Task: estimate the MACE-MPA-0 (machine-learned potential) result for GeCu2O4 [I-42m].
Answer: Hill shear modulus 35.75 GPa, polycrystalline Young's modulus (Hill) 94.15 GPa, elastic constant C11 183.4 GPa, elastic constant C12 96.58 GPa, elastic constant C13 66.45 GPa and elastic constant C33 71.95 GPa